Computed values

1. rhombohedral Li₂HfMoO₆ [R3]: r2SCAN+U with the gap of HSE06, with independent particles film's extinction coefficient k at 248 nm 1.72, film's refractive index n at 248 nm 2.77
2. half-Heusler LiInGe: DFT (r2SCAN) formation energy -0.33 eV per atom
3. rhombohedral Ni₆Fe₃S₈ [R3m]: DFT (r2SCAN) bulk modulus 81 GPa
4. tetragonal Zn₂GeO₄ [I4̄2d]: hybrid DFT (HSE06) computed band gap 3.89 eV; vs measured: Zn2GeO4 (R-3): band gap 4.68 eV
5. trigonal LiPdGa [P3m1], spin-orbit: if heavy: DFT (r2SCAN) resistivity at 300 K of a square wire 8 nm wide in r2SCAN, with any correction for spin-orbit coupling 31.6 μΩ cm
6. K2FeO4 [Pnma], compare: mixture: RPBE against the same mixture relaxed again energy in RPBE above the mixture of its competing phases -237 meV per atom
7. MgPt2Sn2 [P-3m1]: a learned potential, on a structure that the potential relaxed and DFT didn't volume by a learned potential, on a structure that it relaxed and DFT didn't 19.35 Å³ per atom, formation energy by a learned potential, on a structure that it relaxed and DFT didn't -0.584 eV per atom, energy above rivals by a learned potential, on a structure that it relaxed and DFT didn't 62 meV per atom
8. orthorhombic BaHfSe₃ [Pbca]: DFT (r2SCAN) magnetic moment 0.00 μB per atom
9. cubic Hf₄Ru₇As₆ [Im3̄m]: DFT (r2SCAN) volume 15.7 Å³ per atom
10. cubic Sc₃ZrN₄ [Pm3̄m], spin-orbit: if heavy: DFT (r2SCAN) phonon-limited resistivity at 300 K along the best direction in r2SCAN, with any correction for spin-orbit coupling 11.75 μΩ cm, ratio of the highest to the lowest resistivity by direction in r2SCAN, with any correction for spin-orbit coupling 1.00, phonon-limited resistivity at 77 K by Ziman's formula in r2SCAN, with any correction for spin-orbit coupling 0.45 μΩ cm, rise of the phonon-limited resistivity with temperature at 300 K in r2SCAN, with any correction for spin-orbit coupling 0.523 % per K, Drude lifetime of the electrons at 300 K 16.9 fs, plasma energy in r2SCAN 4.96 eV
11. Ni4Al3Si5 [P-43m]: DFT (r2SCAN) density 4.69 g/cm³, energy above competing phases -7 meV/atom, cohesive energy 4.90 eV/atom, states at Fermi level 0.30 per eV per atom
12. ScNbB4 [P6/mmm]: DFT (r2SCAN) resistivity at 300 K of a square wire 8 nm wide in r2SCAN 24.2 μΩ cm
13. monoclinic ordered ZnHf₀.₅Ti₀.₅N₂ [Pc]: DFT (r2SCAN) volume 12.0 Å³ per atom
14. Li2InO [P-3m1]: DFT (r2SCAN) magnetic moment 0.00 μB per atom
15. 2H-CuScO₂: r2SCAN+U magnetic moment 0.00 μB per atom
16. (213̄1) hexagonal BaPt₃Zn₂ surface [P6/mmm]: DFT (r2SCAN) surface energy 1.24 J/m²
17. orthorhombic Hf₂IrAl₃ [Ama2]: DFT (r2SCAN) formation energy -0.79 eV per atom
18. tetragonal MnFeNi₆ [P4/mmm]: DFT (r2SCAN) magnetic moment 1.36 μB per atom
19. hexagonal ReOs₃B₄ [P6̄m2]: DFT (r2SCAN) formation energy -0.27 eV per atom
20. tetragonal Cs₂Zn₂As₂Cl [I4/mmm]: DFT (r2SCAN) magnetic moment 0.00 μB per atom
21. tetragonal LiCaTiTaO₆ [P4₂/n]: DFT (r2SCAN) magnetic moment 0.00 μB per atom
22. FeCoSi2 [P21], (102) surface: DFT (r2SCAN) surface energy 2.19 J/m²
23. orthorhombic TiMo₄N₃ [Cccm]: DFT (LDA) magnetic moment 0.00 μB per atom
24. tetragonal CuHg₂InTe₄ [I4̄2m], temperature: 300: Boltzmann equation in r2SCAN mean width of the phonons, as a share of their frequency, in r2SCAN at 300 K 4.2 %, share of the lattice thermal conductivity that is tunnelling between modes at 300 K by the Boltzmann equation in r2SCAN 5.80 %